Calculated properties

Sr3Mg4In4 in Immm by r²SCAN -> formation enthalpy -0.39 eV atom⁻¹
Na$_3$LaAc$_2$S$_6$ in C2/m by r²SCAN+rVV10 -> formation enthalpy -2.11 eV atom⁻¹
Sr$_3$CaV$_4$O$_{12}$ in P2/m by r²SCAN+U -> formation enthalpy -2.94 eV atom⁻¹
Ti3NiIr2ZnAl2 in Amm2 by r²SCAN -> formation enthalpy -0.77 eV atom⁻¹
TlAg$_3$S$_2$ in Pbcn by r²SCAN -> formation enthalpy -0.21 eV atom⁻¹ [lab value: TlAg3S2 (phase not stated): formation enthalpy -118 kJ/mol (298 K, EMF)]
Ni6Zn2N in P4/mmm by r²SCAN -> formation enthalpy -0.14 eV atom⁻¹
CeV3(BO3)4 in R32 by r²SCAN+U -> formation enthalpy -2.81 eV atom⁻¹
GdYB$_8$ in Cmmm by r²SCAN -> formation enthalpy -0.65 eV atom⁻¹
LiNpSn2Br8 in P2/m by r²SCAN+U -> formation enthalpy -1.32 eV atom⁻¹
Tl2NdTbS4 in P2/m by r²SCAN+rVV10 -> formation enthalpy -1.70 eV atom⁻¹
Tl$_2$SrO$_4$ in Pnma by r²SCAN -> formation enthalpy -1.49 eV atom⁻¹
ZrTi$_2$Fe in P4/mmm by r²SCAN -> formation enthalpy -0.04 eV atom⁻¹
TaVCo in Amm2 by r²SCAN -> formation enthalpy -0.16 eV atom⁻¹
Zr$_5$NiPb$_3$ in P6$_3$/mcm by r²SCAN -> formation enthalpy -0.42 eV atom⁻¹
Y$_{14}$ScZr in P4/mmm by r²SCAN -> formation enthalpy 0.09 eV atom⁻¹
CaY(BO$_3$)$_2$ in R-3 by r²SCAN -> formation enthalpy -2.94 eV atom⁻¹
ScIrPdZn in F-43m by r²SCAN -> formation enthalpy -0.76 eV atom⁻¹
Ti$_2$Pd$_5$ in C2/c by r²SCAN -> formation enthalpy -0.56 eV atom⁻¹
ErGa$_2$ in P6/mmm by r²SCAN -> formation enthalpy -0.73 eV atom⁻¹
Cs$_2$PbNb$_6$Cl$_{18}$ in R-3 by r²SCAN+rVV10 -> formation enthalpy -1.75 eV atom⁻¹
Zr$_2$NbPd in P4/mmm by r²SCAN -> formation enthalpy -0.33 eV atom⁻¹
Na$_4$Dy$_3$ScTe$_8$ in R-3m by r²SCAN+rVV10 -> formation enthalpy -1.52 eV atom⁻¹
NaAg$_2$Np$_3$S$_8$ in R3m by r²SCAN+rVV10 -> formation enthalpy -1.30 eV atom⁻¹
K$_3$PuSi$_2$O$_7$ in Cmcm by r²SCAN -> formation enthalpy -2.83 eV atom⁻¹